Simulation summary

Crystal & Space group & Theory & Result \\
\hline
orthorhombic Bi$_2$K$_8$Te & Immm, #71 & r2SCAN+rVV10 & mean net atomic charge of K from Bader analysis 0.71 e; mean net atomic charge of Bi from Bader analysis -2.06 e; mean net atomic charge of Te from Bader analysis -1.59 e \\
hexagonal Dy$_3$FeGaSe$_7$ & P6$_3$, #173 & r²SCAN & mean net atomic charge of Dy from Bader analysis 1.91 e; mean net atomic charge of Fe from Bader analysis 0.95 e; mean net atomic charge of Ga from Bader analysis 1.09 e; mean net atomic charge of Se from Bader analysis -1.11 e \\
Cd2P2O7 & P-1 & r²SCAN & mean net atomic charge of Cd from Bader analysis 1.46 e; mean net atomic charge of P from Bader analysis 3.87 e; mean net atomic charge of O from Bader analysis -1.52 e \\
olivine LiCoAsO4 & - & r2SCAN+U & mean net atomic charge of Li from Bader analysis 0.91 e; mean net atomic charge of Co from Bader analysis 1.46 e; mean net atomic charge of As from Bader analysis 2.77 e; mean net atomic charge of O from Bader analysis -1.28 e \\
BaPb2(BO3)2 & P-3 & r2SCAN+rVV10 & mean net atomic charge of Ba from Bader analysis 1.68 e; mean net atomic charge of Pb from Bader analysis 1.29 e; mean net atomic charge of B from Bader analysis 2.40 e; mean net atomic charge of O from Bader analysis -1.51 e \\
rhombohedral MnO$_2$ & R-3m, #166 & r2SCAN+U+rVV10 & mean net atomic charge of Mn from Bader analysis 2.00 e; mean net atomic charge of O from Bader analysis -1.00 e \\
orthorhombic KNiAsO$_4$·H$_2$O & Pmn2$_1$, #31 & r2SCAN+U & mean net atomic charge of K from Bader analysis 0.87 e; mean net atomic charge of Ni from Bader analysis 1.37 e; mean net atomic charge of H from Bader analysis 0.63 e; mean net atomic charge of As from Bader analysis 2.77 e; mean net atomic charge of O from Bader analysis -1.26 e \\
Hf2ZrAs & Cmcm & r²SCAN & mean net atomic charge of Hf from Bader analysis 0.47 e; mean net atomic charge of Zr from Bader analysis 0.95 e; mean net atomic charge of As from Bader analysis -1.88 e \\
monoclinic K$_2$LiNpS$_4$ & P2/m, #10 & r²SCAN & mean net atomic charge of K from Bader analysis 0.81 e; mean net atomic charge of Li from Bader analysis 0.91 e; mean net atomic charge of Np from Bader analysis 2.05 e; mean net atomic charge of S from Bader analysis -1.14 e \\
rhombohedral BiLa$_3$Te$_3$ & R-3, #148 & r2SCAN+rVV10 & mean net atomic charge of La from Bader analysis 1.64 e; mean net atomic charge of Bi from Bader analysis -1.35 e; mean net atomic charge of Te from Bader analysis -1.19 e \\
triclinic C$_{15}$H$_7$F$_3$N$_2$OS & P-1, #2 & r2SCAN+rVV10 & mean net atomic charge of C from Bader analysis 0.32 e; mean net atomic charge of H from Bader analysis 0.10 e; mean net atomic charge of O from Bader analysis -1.18 e; mean net atomic charge of N from Bader analysis -1.26 e; mean net atomic charge of S from Bader analysis 0.15 e; mean net atomic charge of F from Bader analysis -0.67 e \\
tetragonal BIrNi$_2$Zn & P4/mmm, #123 & r²SCAN & mean net atomic charge of Ni from Bader analysis 0.11 e; mean net atomic charge of Ir from Bader analysis -0.62 e; mean net atomic charge of Zn from Bader analysis 0.57 e; mean net atomic charge of B from Bader analysis -0.16 e \\
monoclinic CsF$_6$FeSc & C2, #5 & r2SCAN+U & mean net atomic charge of Cs from Bader analysis 0.95 e; mean net atomic charge of Fe from Bader analysis 1.60 e; mean net atomic charge of Sc from Bader analysis 2.24 e; mean net atomic charge of F from Bader analysis -0.80 e \\
orthorhombic Mn$_2$Pd$_5$Sb & Pbam, #55 & r²SCAN & mean net atomic charge of Mn from Bader analysis 0.94 e; mean net atomic charge of Pd from Bader analysis -0.46 e; mean net atomic charge of Sb from Bader analysis 0.40 e \\
triclinic Mn$_2$NbO$_{24}$P$_6$V$_3$ & P1, #1 & r2SCAN+U & mean net atomic charge of Mn from Bader analysis 1.63 e; mean net atomic charge of Nb from Bader analysis 2.98 e; mean net atomic charge of V from Bader analysis 2.08 e; mean net atomic charge of P from Bader analysis 3.90 e; mean net atomic charge of O from Bader analysis -1.50 e \\
tetragonal Br$_7$Hg$_2$K$_2$Rb & I4/mmm, #139 & r2SCAN+rVV10 & mean net atomic charge of Rb from Bader analysis 0.88 e; mean net atomic charge of K from Bader analysis 0.88 e; mean net atomic charge of Hg from Bader analysis 0.75 e; mean net atomic charge of Br from Bader analysis -0.59 e \\
orthorhombic Al$_2$Pt$_5$Zn & Cmmm, #65 & r²SCAN & mean net atomic charge of Pt from Bader analysis -0.99 e; mean net atomic charge of Zn from Bader analysis 0.63 e; mean net atomic charge of Al from Bader analysis 2.15 e \\
tetragonal Pt$_2$RhZn$_5$ & I4/mmm, #139 & r²SCAN & mean net atomic charge of Rh from Bader analysis -0.69 e; mean net atomic charge of Pt from Bader analysis -0.67 e; mean net atomic charge of Zn from Bader analysis 0.41 e \\
triclinic Bi$_2$Br$_7$Rb & P-1, #2 & r2SCAN+rVV10 & mean net atomic charge of Rb from Bader analysis 0.89 e; mean net atomic charge of Bi from Bader analysis 1.50 e; mean net atomic charge of Br from Bader analysis -0.56 e \\
rhombohedral Rb$_3$Sc$_3$Se$_8$Sn & R-3m, #166 & r2SCAN+rVV10 & mean net atomic charge of Rb from Bader analysis 0.80 e; mean net atomic charge of Sc from Bader analysis 1.83 e; mean net atomic charge of Sn from Bader analysis 1.39 e; mean net atomic charge of Se from Bader analysis -1.16 e \\
monoclinic Cu$_2$Te$_3$Y & C2/m, #12 & r2SCAN+rVV10 & mean net atomic charge of Y from Bader analysis 1.76 e; mean net atomic charge of Cu from Bader analysis 0.14 e; mean net atomic charge of Te from Bader analysis -0.68 e \\
trigonal AcGe$_2$LiPt$_2$ & P-3m1, #164 & r²SCAN & mean net atomic charge of Li from Bader analysis 0.87 e; mean net atomic charge of Ac from Bader analysis 1.81 e; mean net atomic charge of Pt from Bader analysis -1.38 e; mean net atomic charge of Ge from Bader analysis 0.04 e \\
Sr3AgGa3 & C2/m & r²SCAN & mean net atomic charge of Sr from Bader analysis 1.31 e; mean net atomic charge of Ag from Bader analysis -0.82 e; mean net atomic charge of Ga from Bader analysis -1.04 e \\
tetragonal AsFe$_2$ & P4/nmm, #129 & r²SCAN & mean net atomic charge of Fe from Bader analysis 0.37 e; mean net atomic charge of As from Bader analysis -0.74 e \\
ThAuSi & P-6m2 & r²SCAN & mean net atomic charge of Th from Bader analysis 1.92 e; mean net atomic charge of Au from Bader analysis -1.68 e; mean net atomic charge of Si from Bader analysis -0.24 e \\
tetragonal Mo$_4$Na$_4$O$_{16}$U & I4$_1$/a, #88 & r2SCAN+U & mean net atomic charge of Na from Bader analysis 0.90 e; mean net atomic charge of U from Bader analysis 2.77 e; mean net atomic charge of Mo from Bader analysis 2.77 e; mean net atomic charge of O from Bader analysis -1.09 e \\
orthorhombic AmBr$_5$Cs$_2$ & Pnma, #62 & r2SCAN+rVV10 & mean net atomic charge of Cs from Bader analysis 0.86 e; mean net atomic charge of Am from Bader analysis 1.86 e; mean net atomic charge of Br from Bader analysis -0.72 e \\
orthorhombic Au$_3$Cu$_4$Zn$_4$ & Immm, #71 & r²SCAN & mean net atomic charge of Cu from Bader analysis 0.08 e; mean net atomic charge of Au from Bader analysis -0.53 e; mean net atomic charge of Zn from Bader analysis 0.31 e \\
cubic AgInYZn & F-43m, #216 & r²SCAN & mean net atomic charge of Y from Bader analysis 1.57 e; mean net atomic charge of Ag from Bader analysis -0.86 e; mean net atomic charge of Zn from Bader analysis -0.53 e; mean net atomic charge of In from Bader analysis -0.18 e \\
Na2TlInSe4 & I-4 & r2SCAN+rVV10 & mean net atomic charge of Na from Bader analysis 0.85 e; mean net atomic charge of Tl from Bader analysis 0.78 e; mean net atomic charge of In from Bader analysis 1.16 e; mean net atomic charge of Se from Bader analysis -0.91 e \\
orthorhombic P$_3$Ta & Imm2, #44 & r²SCAN & mean net atomic charge of Ta from Bader analysis 1.57 e; mean net atomic charge of P from Bader analysis -0.52 e \\
orthorhombic GeNi$_9$Sr$_2$ & Cmmm, #65 & r²SCAN & mean net atomic charge of Sr from Bader analysis 1.30 e; mean net atomic charge of Ni from Bader analysis -0.26 e; mean net atomic charge of Ge from Bader analysis -0.23 e \\